Calculated properties

## BaAgCuZn (R3m)
GGA-PBEsol results
lowest zone-centre optic mode frequency (negative when imaginary): 54.80 1/cm
ρ_ab (phonon-limited, 300 K): 18.24 μΩ cm
phonon-limited electrical resistivity ρ_c at 300 K: 53.11 μΩ cm
λ: 0.496
electron mean free path λ (300 K): 6.327 nm

## PdHgF6 (R-3)
r²SCAN results
lowest zone-centre optic mode frequency (negative when imaginary): 108.0 1/cm
mean electronic dielectric constant ε_∞: 3.707
long-wavelength index of refraction (isotropic average): 1.925
optical anisotropy Δn (n_e − n_o): 0.083

## In5P4Sb (Cm)
GGA-PBEsol results
lowest zone-centre optic mode frequency (negative when imaginary): 39.82 1/cm

## CsKPtH2 (R3m)
SevenNet-l3i5 (machine-learned potential) results
lowest zone-centre optic mode frequency (negative when imaginary): 45.82 1/cm

## MgSc2GeO6 (P-3m1), under biaxial strain of +1.6% in the (0001) plane, other dimensions fixed
r²SCAN results
lowest zone-centre optic mode frequency (negative when imaginary): 55.94 1/cm

## Cd2Hg2ZnSe5 (R3m), under biaxial strain of +1.2% in the (10-10) plane
GGA-PBEsol results
lowest zone-centre optic mode frequency (negative when imaginary): 20.09 1/cm

## φ-AgIn2 (I4/mcm), -4.5% biaxial strain in the (110) plane, other dimensions held
PET-OMAD-S (machine-learned potential) results
lowest zone-centre optic mode frequency (negative when imaginary): 46.76 1/cm

## BeZnGeSiAs4 (I-4)
HSE results
lowest zone-centre optic mode frequency (negative when imaginary): 98.70 1/cm

## Zn6S2TeSe3 (P1), -0.75% uniaxial strain parallel to [001]
r²SCAN results
lowest zone-centre optic mode frequency (negative when imaginary): 56.90 1/cm
mean electronic dielectric constant ε_∞: 6.370
long-wavelength index of refraction (isotropic average): 2.524

## SnGe2Pb2 (Cm)
r²SCAN results
lowest zone-centre optic mode frequency (negative when imaginary): 14.82 1/cm

## LiSb3O4Cl2 (Amm2), under biaxial strain of +3% in the (100) plane
MACE-MPA-0 (machine-learned potential) results
lowest zone-centre optic mode frequency (negative when imaginary): 12.16 1/cm

## FeMn4 (I4/m)
MEAM (force field) results
remark: not the ground state
lowest zone-centre optic mode frequency (negative when imaginary): 145.8 1/cm